{"compound": "Fe3As", "space_group": "Pm-3n", "system": "neutral iron on the arsenic site, 32-atom cell, Fe-rich", "method": "r2SCAN+rVV10", "E_form [eV]": -0.34}
{"compound": "Cd3Zn3Se5Te", "space_group": "P3m1", "system": "iodine substitutional on selenium (site 2 of 5), 1 in 15", "method": "MACE-MPA-0+D3(BJ) (machine-learned potential)", "ΔE_sub [eV]": 0.37}
{"compound": "Mo3Co3Al2", "space_group": "R32", "system": "indium substitutional on aluminum, 1 in 8", "method": "DFT-r2SCAN", "lattice parameter a [angstrom]": 6.992, "unit-cell edge length c [angstrom]": 7.606, "⟨dNN⟩ (dopant site, 13-fold coordination) [angstrom]": 2.821, "ΔV_atom/V_atom [%]": 1.410}
{"compound": "Ti2Nb2CN3(1 1 0) surface", "space_group": "P4/mmm", "system": "8.6 Å film", "method": "DFT-HSE06", "theoretical bandgap energy [eV]": 0.00}
{"compound": "Mg3Y3CuZnGa", "space_group": "P3", "method": "TM", "DOS near EF (about ±0.4 eV) [states/eV per atom]": 0.754}
{"compound": "Ti3VCo4", "space_group": "P4/mmm", "method": "DFT-r2SCAN", "mean atomic volume [Å³ per atom]": 13.0}
{"compound": "Sr2AuBi", "space_group": "Fm-3m", "system": "(110) surface, 8.3 Å film", "method": "DFT-HSE06", "γ_surf [J/m²]": 0.51}
{"compound": "Lu2Cu2SrPbSe6", "space_group": "Amm2", "method": "HISS", "theoretical bandgap energy [eV]": 2.48}